Calculated properties

PBEsol predicts that Zn4Cd2S2TeSe3 (space group C2, No. 5) has a conduction-band effective mass of 0.09 m0.
PBEsol gives Ca5MgSe6 (space group Cm) a conduction-band effective mass of 0.29 m0.